Simulation summary

According to hybrid DFT (HSE06), B on C's site next to a vacancy of C in 3C-SiC (space group F-43m) (in its lowest form at each charge) (remark: not checked against measurements) has a relaxation volume (charge +1, Fermi level at the valence band top) of 4.0 Å³, a relaxation volume (charge +1, Fermi level at the conduction band bottom) of 3.6 Å³, a slope of the formation energy with tensile biaxial strain in the (001) plane (charge +1, Fermi level at the valence band top, minimum over orientations) of -93 meV/%, a slope of the formation energy with tensile biaxial strain in the (001) plane (charge +1, Fermi level at the valence band top, maximum over orientations) of -43 meV/%, a slope of the formation energy with tensile strain under uniaxial stress along [110] (charge +1, Fermi level at the valence band top, minimum over orientations) of -57 meV/% and a slope of the formation energy with tensile strain under uniaxial stress along [110] (charge +1, Fermi level at the valence band top, maximum over orientations) of -11 meV/%.
At the rev-vdW-DF2 level, F-precovered Mo(110) (10.7 F per nm²) with adsorbed CH3O (cell cross-section 1.12 nm^2) (remark: the layer has a lower arrangement that the search missed) shows a shortest bond from adsorbate O to surface Mo of 2.08 Å, a longest C-H bond length within the adsorbate of 1.10 Å and a C-O bond length within the adsorbate of 1.46 Å.
According to ωB97M-V/SMD//B3LYP-D4 with 12 explicit outer waters, the formation of [TeOF2(OH)3]⁻ and H2O from [TeOF(OH)4]⁻ and HF in aqueous media (remark: not checked against measurements, and ωB97M-V/SMD's mean absolute error on binding constants is 1.8 log units) has a log10 of the equilibrium constant at 25 °C of -0.2 and a standard Gibbs energy of reaction at 25 °C of 1.0 kJ/mol.
According to harmonic transition-state theory on RPBE//rev-vdW-DF2, the reaction Al(EtCp)Cl2* → Al(EtCp)Cl* + Cl* on Al/Ni-terminated NiAl(110) has a log10 of the forward rate constant in s⁻¹ (200 °C) of 10.5, a log10 of the forward rate constant in s⁻¹ (300 °C) of 10.9, a log10 of the forward rate constant in s⁻¹ (400 °C) of 11.2, a log10 of the backward rate constant in s⁻¹ (300 °C, per site at unit coverages) of 12.2 and a log10 of the reaction probability per collision from the gas (300 °C) of -5.3.
At the RPBE at r²SCAN's lattice level, the Sn–N complex (Sn_Si–N_Si) in Si (charge -1, Cs but nearly C3v symmetry, local vibrational mode: the 2nd highest of 2) shows a harmonic wavenumber (64-site cell, one k-point) of 601 cm-1.
According to harmonic transition-state theory on optB88-vdW//rev-vdW-DF2, the surface reaction CHNH2_ads → CHNH_ads + H_ads on single-crystal Ir(111) (remark: the same calculation in rev-vdW-DF2 missed its lab check on barriers) has a log10 of the forward rate constant in s⁻¹ (200 °C) of 3.1, a log10 of the forward rate constant in s⁻¹ (300 °C) of 4.9, a log10 of the forward rate constant in s⁻¹ (400 °C) of 6.2 and a log10 of the backward rate constant in s⁻¹ (300 °C, per site at unit coverages) of 3.4.
At the hybrid DFT (HSE06) level, the O–B complex (O_N–B_Al) in AlN (lowest-energy configuration for each charge state) (remark: not checked against measurements) shows a relaxation volume (charge +1, Fermi level at the valence band top) of -7.2 Å³, a relaxation volume (charge +1, Fermi level at the conduction band bottom) of -0.2 Å³, a slope of the formation energy with tensile biaxial strain in the (001) plane (charge +1, Fermi level at the valence band top) of 193 meV/%, a slope of the formation energy with tensile strain under uniaxial stress along [100] (charge +1, Fermi level at the valence band top, minimum over orientations) of 31 meV/% and a slope of the formation energy with tensile strain under uniaxial stress along [100] (charge +1, Fermi level at the valence band top, maximum over orientations) of 143 meV/%.
According to RPBE//rev-vdW-DF2, the surface reaction CCH2CH2CCCHCHC_ads → CCH2CH2C_ads + CCHCHC_ads over Ru(0001) has an activation barrier from the adsorbed reactant of 0.68 eV.
According to DFT (PBEsol), wz-AlN with Zr and compensating vacancies on 12.5% and 4.17% of the cation lattice sites, respectively (zero stress, one Al40Zr6N48 special quasirandom structure (SQS)) has a static permittivity perpendicular to c (at fixed strain) of 9.44 and a static permittivity along c (at fixed strain) of 14.37.
According to r²SCAN+rVV10//rev-vdW-DF2, the reaction Si3H8* → SiH3SiH2SiH2* + H* on Si-terminated tetragonal MoSi2(112) precovered with 16.9 Si per nm² (1.24 nm² cell) (remark: not checked against measurements; the surface itself rearranges; the layer rearranges into a lower form than its reference; the layer has a lower arrangement that the search missed) has a reaction energy (each species adsorbed separately) of -1.52 eV.
At the B2GP-PLYP-D3(BJ)//ωB97X-D3(BJ) level, gaseous CFBr (name: bromofluoromethylene) shows a vertical ionization energy of 10.47 eV and an adiabatic ionization energy of 9.70 eV.
According to r²SCAN-D4//ωB97X-D3(BJ), the gas-phase reaction HCl + SiH3OSiOSiH3 → SiHCl(OSiH3)2 (second reactant: a molecular model of a twofold Si, which is a silylene; surface modeled: silica) (remark: not checked against measurements) has an activation enthalpy at 298 K (from separated reactants, singlet path) of 10.4 kJ/mol.
According to DD-r²SCAN, the vacancy–F complex (V_O–F_O) in α-Al2O3 (lowest-energy configuration for each charge state) (remark: not checked against measurements) has a relaxation volume (charge 0) of 3.8 Å³.
At the PBEsol ΔSCF on HSE06 geometries level, an As atom (bonded to 2 Ga at 2.42 to 2.49 Å and 1 In at 2.56 Å; 0.8 Å into the In0.5Ga0.5As from the interface) in a stack of Al2O3 on In0.5Ga0.5As(110) (remark: atoms' shifts narrowly missed their lab check; one small model of the interface; the alloy is an ordered stand-in) shows a core-level As 3d binding-energy shift (relative to the mean line inside the In0.5Ga0.5As) of -0.48 eV, an initial-state part of the As 3d shift (relative to the mean line inside the In0.5Ga0.5As) of -0.60 eV and a final-state (screening) part of the As 3d shift (relative to the mean line inside the In0.5Ga0.5As) of 0.12 eV.
According to RPBE + Boltzmann transport, W2CoB2 (space group Immm) (remark: the same calculation in r2SCAN missed its lab check) has an electron mean free path at 295 K, as ρλ over the phonon-limited resistivity (along a) of 5.64 nm, an electron mean free path at 295 K, as ρλ over the phonon-limited resistivity (along b) of 6.09 nm, an electron mean free path at 295 K, as ρλ over the phonon-limited resistivity (along c) of 5.87 nm, a current-weighted electron mean free path at 295 K (along a) of 5.93 nm, a current-weighted electron mean free path at 295 K (along b) of 6.58 nm and a current-weighted electron mean free path at 295 K (along c) of 6.26 nm.
At the DFT-LDA level, the antipolar Pbca phase of HfO2 with 12.5% of the cations replaced by La, another 6.25% by Ce and 3.12% of the O atoms removed for charge compensation (zero stress, one Hf26La4Ce2O62 special quasirandom structure (SQS)) (remark: not checked against measurements) shows a calculated band gap (counting any defect levels) of 1.99 eV.